Compound, Space group, System, Method, Zero-phonon line (ZPL) for electron capture at q = 0 [eV], Franck–Condon relaxation energy on electron trapping by the 0 charge state [eV], Mean energy of the phonons coupled to electron capture by a center of charge 0 [meV], Configuration-coordinate crossing-point barrier for electron capture by the 0 charge state [eV]
ordered Mg0.125Cd0.875Te, F-43m, H interstitial, r²SCAN+rVV10 with HSE06 band edges, 1.16, 0.90, 47, 0.02